formula & space group & case & functional & remark & result \\
\hline
rhombohedral AlCu3Ni3Ir & R3m & - & PET-OMat-S (machine-learned potential) & - & elastic constant C11 304.9 GPa; elastic constant C12 144.5 GPa; elastic constant C13 97.74 GPa; elastic constant C33 340.2 GPa; elastic constant C44 33.38 GPa \\
antifluorite Rb2O & Fm-3m & - & SevenNet-0 (machine-learned potential) & - & elastic constant C11 57.67 GPa; elastic constant C12 -0.98 GPa; elastic constant C44 -4.06 GPa \\
ω-Mo & - & - & LDA & doubtful: the cell is unstable against strain in DFT & elastic constant C11 335.1 GPa; elastic constant C12 265.8 GPa; elastic constant C13 155.7 GPa; elastic constant C33 586.4 GPa; elastic constant C44 -50.53 GPa \\
rhombohedral NbRbO3 & R3m & - & HSE06 & doubtful: the cell is unstable against strain in DFT & elastic constant C11 190.3 GPa; elastic constant C12 57.73 GPa; elastic constant C13 24.47 GPa; elastic constant C33 193.2 GPa; elastic constant C44 18.45 GPa \\
tetragonal Fe3V & I4/mmm & cell parameters taken from VPt3 & PET-OMat-S (machine-learned potential) & - & elastic constant C11 -32.85 GPa; elastic constant C12 -13.39 GPa; elastic constant C13 -0.67 GPa; elastic constant C33 -2.07 GPa; elastic constant C44 61.72 GPa \\
tetragonal AgPd3Nb2 & P4mm & cell parameters taken from Hf2Pd3Ag & SevenNet-0 (machine-learned potential) & - & elastic constant C11 123.6 GPa; elastic constant C12 137.1 GPa; elastic constant C13 96.53 GPa; elastic constant C33 131.3 GPa; elastic constant C44 33.43 GPa \\
cubic Zn4Pt4RhIr3Hf4 & P-43m & - & MACE-MPA-0 (machine-learned potential) & - & elastic constant C11 141.9 GPa; elastic constant C12 222.1 GPa; elastic constant C44 85.01 GPa \\
trigonal Cd2Rb2PAs & P3m1 & cell parameters taken from Rb2Ge2PAs & PET-MAD-S 1.6 (machine-learned potential) & - & elastic constant C11 8.33 GPa; elastic constant C12 23.79 GPa; elastic constant C13 50.78 GPa; elastic constant C33 39.16 GPa; elastic constant C44 3.10 GPa \\
Co2AgCu3 & P4/mmm & on the lattice of Pt2AgCu3 & PET-OMat-S (machine-learned potential) & - & elastic constant C11 91.45 GPa; elastic constant C12 43.58 GPa; elastic constant C13 77.87 GPa; elastic constant C33 71.00 GPa; elastic constant C44 46.78 GPa \\
rhombohedral AlScO3 & R-3c & - & r2SCAN & doubtful: the cell is unstable against strain in DFT & elastic constant C11 187.1 GPa; elastic constant C12 445.8 GPa; elastic constant C13 95.48 GPa; elastic constant C33 347.1 GPa; elastic constant C44 115.6 GPa \\
hexagonal NiFeSi & P63/mmc & - & HSE06 & doubtful & elastic constant C11 -111.1 GPa; elastic constant C12 534.7 GPa; elastic constant C13 87.07 GPa; elastic constant C33 338.0 GPa; elastic constant C44 -18.57 GPa \\
cubic SiH4 & I-43m & - & r²SCAN+D3(BJ) & - & elastic constant C11 3.56 GPa; elastic constant C12 4.04 GPa; elastic constant C44 5.34 GPa \\
tetragonal Zn2PbMgSe4 & I-42m & - & r2SCAN & - & elastic constant C11 61.17 GPa; elastic constant C12 44.49 GPa; elastic constant C13 44.09 GPa; elastic constant C33 66.42 GPa; elastic constant C44 -6.02 GPa \\
CdZn & Pm-3m & - & r2SCAN & doubtful: the cell is unstable against strain in DFT & elastic constant C11 36.87 GPa; elastic constant C12 76.76 GPa; elastic constant C44 -6.22 GPa \\
trigonal Mo2ZrSe8 & P-3m1 & - & rev-vdW-DF2 & doubtful: the cell is unstable against strain in DFT & elastic constant C11 29.81 GPa; elastic constant C12 77.05 GPa; elastic constant C13 17.39 GPa; elastic constant C33 22.13 GPa; elastic constant C44 -7.80 GPa \\
rhombohedral AgCoSb6 & R-3 & - & PBEsol & doubtful: the cell is unstable against strain in DFT & elastic constant C11 69.21 GPa; elastic constant C12 99.41 GPa; elastic constant C13 52.34 GPa; elastic constant C33 87.42 GPa; elastic constant C44 23.70 GPa \\
Ni2CoSn & F-43m & - & SevenNet-0 (machine-learned potential) & - & elastic constant C11 133.3 GPa; elastic constant C12 162.6 GPa; elastic constant C44 57.86 GPa \\
tetragonal BiKSe2 & P4/mbm & cell parameters taken from KAuSe2 & SevenNet-0 (machine-learned potential) & - & elastic constant C11 45.17 GPa; elastic constant C12 14.40 GPa; elastic constant C13 13.58 GPa; elastic constant C33 64.53 GPa; elastic constant C44 -4.06 GPa \\
tetragonal Cu2PdSi & I4/mmm & - & PET-OMat-S (machine-learned potential) & - & elastic constant C11 155.7 GPa; elastic constant C12 187.9 GPa; elastic constant C13 117.5 GPa; elastic constant C33 193.1 GPa; elastic constant C44 53.26 GPa \\
rhombohedral CuRbF6 & R-3 & - & PET-MAD-S 1.6+D3(BJ) (machine-learned potential) & - & elastic constant C11 33.51 GPa; elastic constant C12 15.02 GPa; elastic constant C13 10.60 GPa; elastic constant C33 42.43 GPa; elastic constant C44 -3.28 GPa \\
tetragonal ZrSrN2 & I-42d & - & PET-MAD-S 1.6 (machine-learned potential) & doubtful: the cell is unstable against strain in DFT & elastic constant C11 220.5 GPa; elastic constant C12 63.44 GPa; elastic constant C13 78.64 GPa; elastic constant C33 64.17 GPa; elastic constant C44 47.07 GPa \\
cubic NbHfF6 & Fm-3m & - & PET-OMat-S (machine-learned potential) & - & elastic constant C11 200.6 GPa; elastic constant C12 14.21 GPa; elastic constant C44 0.10 GPa \\
ScSiSe3 & P-31m & on the lattice of ScSiTe3 & LDA & - & elastic constant C11 64.39 GPa; elastic constant C12 7.60 GPa; elastic constant C13 -4.77 GPa; elastic constant C33 -3.31 GPa; elastic constant C44 3.54 GPa \\
NiGeO3 & R-3 & R-3 order with 62% unlike pairs & rigid-ion Morse (force field) & not the ground state & elastic constant C11 260.0 GPa; elastic constant C12 225.1 GPa; elastic constant C13 91.66 GPa; elastic constant C33 294.3 GPa; elastic constant C44 43.98 GPa; highest zone-center phonon frequency of the computed cell 874.3 cm-1 \\